Simulation summary

[DFT (r2SCAN)] ferroelectric lithium metatantalate (R3c), Fe at the Ta position: local magnetic moment on the Fe atom in charge state -2, within its PAW sphere = 4.11 μ_B, local magnetic moment on the Fe atom in charge state -3, within its PAW sphere = 3.63 μ_B